DFT-PBEsol run on Al2CTe(11-20) surface in R3m, #160, 5.4 Å thin film finished: ionization energy = 4.39 eV
PET-OMat-S (machine-learned potential) run on Mo2SSe2Te in P3m1, #156, bromine atom occupying a selenium lattice site (site 1 of 2), 1 out of 8 (remark: doubtful: it includes the strain energy of another functional's geometry) finished: substitution energy = 0.62 eV